First-principles data

Formula  System  Functional  Remark  Surface energy (mean of both faces, relative to the equally strained crystal and free H2O at 0 K) [J/m²]  Energy relative to the bulk monoclinic (P21/c) phase without strain and free H2O at 0 K [meV per cation]  Energy change from the bare film (per pair of charges put on the faces, taking up H2O, negative if favorable) [eV]
Pca2_1 HfO₂ (011) slab in vacuum (8 cation layers)  polar axis along c, under -3% biaxial strain, 1 OH⁻ adsorbed on the positive surface and 1 H⁺ on the negative surface per 35 Å² cell  one-shot HSE06 on r²SCAN+rVV10 orbitals and geometries  not checked against measurements; it may have no barrier to the lower form; only metastable  1.08  450.4  -4.231